According to HSE06, interstitial H near the interface of SiO2 on the polar faces of 4H-SiC (model 3) (5.0 Å into the 4H-SiC from interface 1, the Si face, (0001), of 4H-SiC against SiO2, bonded to 1 C + 1 Si at charge +1, bonded to 4 Si at charge -1) (remark: one site in one model; its depth differs with its charge; this method missed its lab check; includes rebonding) has a configuration-coordinate difference ΔQ between the +1 and -1 charge states of 4.9 amu^½ Å.
At the B2GP-PLYP-D3(BJ)//ωB97X-D3(BJ) level, the gas-phase ion-pair formation e⁻ + Mo(NtBu) → Mo⁻ + NtBu⁺ (rearranged) + e⁻ (remark: not checked against measurements; a ground state's spin is unsure; spin-contaminated) shows a 0 K thermochemical threshold energy of 9.17 eV.
According to r2SCAN+rVV10, polar orthorhombic (Pca21) ZrO2 with Co on 3.12% of the cation sites and compensating vacancies on 1.56% of the O sites (stress-free, one quasi-random Zr31CoO63 cell, uniform polarization reversal with the polar and spacer layers swapping roles) has a mean distance moved by the anions relative to the cations of 0.548 angstrom and an effective charge of an anion over its travel of -1.97 e.
According to transition-state theory with Eckart tunneling on ωB97M-V//ωB97X-D3(BJ) (ωB97X-V for some structures), the silylation channel of the gas-phase WCl5 + SiHCl3 reaction leading to W(SiCl3)Cl4 + HCl (remark: not checked against measurements; strong spin-orbit coupling is left out) has a log10 of the per-collision reaction probability at 100 °C in the high-pressure limit of -24.0, a log10 of the per-collision reaction probability at 200 °C in the high-pressure limit of -20.0, a log10 of the per-collision reaction probability at 300 °C in the high-pressure limit of -17.4 and a log10 of the per-collision reaction probability at 400 °C in the high-pressure limit of -15.5.
At the HISS + transition-state theory with r2SCAN prefactors level, an O vacancy in amorphous In-Ga-Zn oxide (In:Ga:Zn = 1:3:2) (168-atom sample no. 3) (remark: a learned potential made the glass; not checked against measurements) shows a log D (base 10, D in cm²/s) for the +2 charge state at 100 °C of -19.6, a log D (base 10, D in cm²/s) for the +2 charge state at 200 °C of -15.7, a log D (base 10, D in cm²/s) for the +2 charge state at 300 °C of -13.2 and a log D (base 10, D in cm²/s) for the +2 charge state at 400 °C of -11.5.
According to r2SCAN, the Σ9 (114)[1-10] symmetric tilt grain boundary in bcc W (extension normal to the interface at 0 K, in-plane cell vectors frozen, 34-site bicrystal, minimum width 4.5 Å, interfaces 13 Å apart, 520 eV kinetic energy cutoff, strain relative to the solute-free bicrystal length, tensile stress positive) has a normal stress at 0% strain of -0.1 GPa, a normal stress at 3% strain of 11.6 GPa, a normal stress at 6% strain of 21.3 GPa, a normal stress at 9% strain of 28.8 GPa, a normal stress at 12% strain of 33.5 GPa and a normal stress at 13.5% strain of 34.2 GPa.
According to PBEsol, Ga/F co-doped SrTiO3 perovskite (1 Ga replacing Ti and 1 F replacing O per 8 f.u.) (most stable of the arrangements considered, mechanically free, symmetry Pm) (remark: not checked against measurements; its symmetry isn't settled) has a softest optical mode frequency at Γ (40 atoms per cell, LO-TO splitting not included) of 22 1/cm and a maximum zone-center optical frequency ω_max for the 40-atom cell excluding LO-TO splitting of 823 1/cm.
At the r2SCAN level, a Ga atom (bonded to 5 O; 3.88 Å from the defect) at an O vacancy (charge 0; the missing O was bonded to 2 In and 1 Zn; nearest metals In at 2.0 Å, Zn at 2.1 Å, In at 2.6 Å, In at 2.7 Å and Ga at 3.4 Å) in amorphous indium gallium zinc oxide with an atomic ratio of In:Ga:Zn = 3:1:1 (remark: not checked against measurements; a learned potential made the glass; it may ionize in a larger cell; with the core hole its sign may differ) shows an initial-state contribution to the Ga 1s binding energy shift from the average over Ga atoms in the defect-free film of -0.04 eV and an initial-state Ga 1s core-level binding energy shift relative to the same atom in the defect-free structure of 0.01 eV.